Simulation summary

Compound & Space group & System & Method & Remark & E_f [eV] \\
\hline
Ge4Si3C3 & Cm & neutral silicon vacancy defect (next to 4 Ge), vs. pure elements, 30 atoms/cell & r2SCAN & doubtful: the cell's symmetry or starting geometry may have kept it from a lower structure & -0.8 \\
YPt2Zn & P4/mmm & neutral zinc-on-yttrium antisite defect, vs. pure elements, 32 atoms/cell & MACE-MPA-0 (machine-learned potential) & - & 1.9 \\
TiIrGe & Pnma & neutral C interstitial, 24-atom cell, from the pure elements & LDA & doubtful: it includes the strain energy of another functional's geometry & 1.3 \\
InAl5Sb6 & Pm & neutral aluminum vacancy defect (site 5 of 5), vs. pure elements, 24 atoms/cell & PBEsol & doubtful & 2.3 \\